Computed values

## Sb4AsPS4 in Cm, monoclinic
MS0 results
remark: doubtful: it includes the strain energy of another functional's geometry
energy relative to the composition-weighted average of Sb2AsS2 and Sb2PS2 in their C2/m forms: 4.777 meV per atom